First-principles data

We ran LAK on r2SCAN geometries on a Zn atom (bonded to 4 O; 3.93 Å from the defect) at an O vacancy holding two H (charge +2; as one H on metal and a hydroxyl; the missing O was bonded to 2 Ga and 1 Zn; nearest metals Ga at 1.7 Å, Ga at 1.9 Å, In at 4.0 Å, Ga at 4.0 Å and Zn at 4.2 Å) in InGaZnO4 (amorphous, low density, 5.24 g/cm³) (remark: such values missed their lab check; a learned potential made the glass) and found that its quadrupole coupling C_Q of ⁶⁷Zn is 27.5 MHz.